Computed values

| crystal | symmetry | method | remark | energy of mixing from ZnSe and CdSe in the P4/nmm structure [meV/atom] |
|---|---|---|---|---|
| tetragonal Zn3CdSe4 | I-42m | r²SCAN+D4 | doubtful: the cell and its end members may not have kept one structure | 26.93 |